First-principles data

monoclinic CrMnAsP (space group No. 6), m/n superlattice, m = 1, n = 1
functional: HSE
remark: doubtful: it relaxed to a cell whose proportions differ from the given one's by over 8%
density of states within about 0.4 eV of the Fermi level: 0.234 states/eV per atom
spin polarisation near the Fermi level: 65.51 %
largest spin moment on one atom: 4.126 μB

rock-salt NbC (space group Fm-3m)
functional: HISS
density of states within about 0.4 eV of the Fermi level: 0.276 states/eV per atom